We ran r2SCAN+rVV10 on the etch step (*Si)2(*SiH)SiH + H2O2(g) → (*Si)2SiH(OH) + *SiH(OH) (H2O2 breaking the Si-Si dimer bond; biaxially strained by +2%) on (2×1)-reconstructed Si(100) surface with each dimer atom capped by a single H (periodic slab with a lateral area of 1.23 nm²) (remark: not checked against measurements) and found that its reaction energy (from the separated reactants to the product) is -5.34 eV.
We ran LAK on r2SCAN+rVV10 geometries on 2H-WS2 (P63/mmc) doped on the W site to V/(V + W) = 12.5% (2.3×10²¹ cm⁻³) (layered bulk, periodic dopants (q = 0), undoped r2SCAN+rVV10 cell, w/o SOC) (remark: the same calculation in HSE06 missed its lab check) and found that its calculated change in the band gap (undoped host with as many holes in jellium) is 0.006 eV, its optical effective mass (undoped host with as many holes in jellium) is 0.857 m_e and its unscreened plasma energy (undoped host with as many holes in jellium) is 1.92 eV.
We ran ωB97M-V/SMD//B3LYP-D4 on the aqueous cleavage of the Si-N bond of Si(OH)3-N(SiH3)2 (a cluster model of silicon nitride) by HF (3 further explicit waters, etchant at 1 mol/L, associative path) (remark: this method missed its lab check; ωB97M-V's Si-N barriers are far below those from measured etch rates) and found that its gas-phase electronic part of the Gibbs energy barrier at 25 °C is -29.4 kJ/mol, its continuum solvation part of the Gibbs energy barrier at 25 °C is 20.5 kJ/mol, its zero-point part of the Gibbs energy barrier at 25 °C is 11.2 kJ/mol, its thermal enthalpy part of the Gibbs energy barrier at 25 °C is -5.4 kJ/mol and its entropic (-TΔS) part of the Gibbs energy barrier at 25 °C is 65.1 kJ/mol.
When tantalum on an aluminum site at a coherent twin boundary (CTB) on (111) in cubic Al [Fm-3m] is calculated with RPBE on rescaled r2SCAN geometries (VASP) (remark: not checked against measurements; the reference site may not be converged), the segregation energy (on the site nearest the fault plane, negative if bound) is -0.056 eV.
We ran rev-vdW-DF2 on the surface reaction cyclo[C(CH2CH3)(SiCl)CHCHCHCH](ads) → EtCp(ads) + SiCl(ads) on Ni-terminated δ-Ni2Si(100) (b < a < c setting) (remark: a lower path, on which other bonds change too, may exist) and found that its C-Si distance in the transition state (breaking bond) is 3.03 Å, its magnitude of the transition state's imaginary frequency (rigid slab) is 126 cm-1, its net Bader charge on the adsorbate in the transition state is -0.37 e and its zero-point correction to the forward barrier is -0.12 eV.
When tetrakis(dimethylamido)titanium adsorbed on a full inhibitor layer of bis(dimethylamino)dimethylsilane (bound by SiMe2(NMe2)2 → SiC6H17N2* + ½ H2; 1.9 per nm²), less one molecule per cell, on bare Ru(0001) (1.57 nm² cell) is calculated with optB88-vdW//r2SCAN+rVV10 (remark: not checked against measurements; it binds more strongly between the inhibitors), the molecular adsorption energy (negative if bound) is -1.33 eV.
We ran PBEsol + defect scattering theory on a hafnium atom occupying an aluminum lattice site in cubic intermetallic RuAl [Pm-3m] (remark: not checked against measurements) and found that its residual resistivity in the dilute limit is 3.65 μΩ cm per at.%.
When a Ga atom (neighbours O at 1.82, 1.86, 1.87 and 1.87 Å; nearest metal Ga at 2.85 Å; 4.71 Å from the defect) at an O vacancy (charge +1; the missing O was bonded to 1 In, 1 Ga and 1 Zn; nearest metals Zn at 1.9 Å, In at 2.1 Å, Ga at 2.1 Å, Ga at 3.1 Å and Zn at 3.7 Å) in low-density a-InGaZnO4 model with ρ = 4.75 g·cm⁻³ is calculated with HSE06 on r2SCAN geometries (remark: a learned potential made the glass; this form is never the stable one in HSE06), the net s spin on the atom (in its PAW sphere) is 0.002 electrons, the net p spin on the atom (in its PAW sphere) is 0.003 electrons and the net d spin on the atom (in its PAW sphere) is 0.001 electrons.